First-principles data

According to DFT (r2SCAN), the (103) surface of Ni4Ir3 in I4/mmm (ending in Ni over Ni and Ir) has a vertical relaxation of surface nickel (negative towards the centre of the slab) of -0.26 angstrom. According to r²SCAN+rVV10, the (100) facet of Ba4RbSb3O in I4/mcm (terminated by 2 Ba, with Sb beneath) has a vertical relaxation of surface barium (negative towards the centre of the slab) of -0.21 angstrom. At the r²SCAN+rVV10 level, the (001) facet of tin(II) sulfate in P-1 (O-terminated, with Sn beneath) shows a vertical relaxation of surface oxygen (negative towards the centre of the slab) of -0.04 angstrom. According to DFT (r2SCAN), the (011) surface of Y2WO6 in P212121 (ending in half a plane of O over half a plane of O and WO) has a vertical relaxation of surface oxygen (negative towards the centre of the slab) of -0.43 angstrom. At the DFT (r2SCAN) level, the (100) facet of Pd5B2 in C2/c (terminated by half a plane of Pd, with Pd and B beneath) shows a vertical relaxation of surface palladium (negative towards the centre of the slab) of -0.04 angstrom. According to DFT (r2SCAN), the (021) facet of PdMg2F8 in C2/m (F-terminated, with MgF2 beneath) has a vertical relaxation of surface fluorine (negative towards the centre of the slab) of 0.24 angstrom. At the DFT (r2SCAN) level, the (100) facet of AlSr2BaO4F in I4/mcm (Sr-terminated, with 2 O beneath) shows a vertical relaxation of surface strontium (negative towards the centre of the slab) of -0.08 angstrom. According to DFT (r2SCAN), the (10-10) surface of Dy5Tl3 in P63/mcm (ending in Tl over Dy) has a vertical relaxation of surface thallium (negative towards the centre of the slab) of -0.14 angstrom. According to DFT (r2SCAN), the (011) facet of Re3S4Br in P21/c (Br-terminated, with S beneath) has a vertical relaxation of surface bromine (negative towards the centre of the slab) of -0.05 angstrom. According to r²SCAN+rVV10, the (10-1) facet of Cs(C2HO4)(C2H2O4)·2H2O in P-1 (terminated by half a plane of H, with O, half a plane of H and Cs beneath) has a vertical relaxation of surface hydrogen (negative towards the centre of the slab) of 0.15 angstrom. At the DFT (r2SCAN) level, the (110) facet of fcc neptunium dihydride (terminated by half a plane of NpH2, with NpH2 beneath) shows a vertical relaxation of surface neptunium (negative towards the centre of the slab) of -0.11 angstrom and a vertical relaxation of surface hydrogen (negative towards the centre of the slab) of 0.09 angstrom. According to DFT (r2SCAN), the (101) surface of CaAg2 in Imma (ending in Ca over 2 Ag) has a vertical relaxation of surface calcium (negative towards the centre of the slab) of -0.39 angstrom.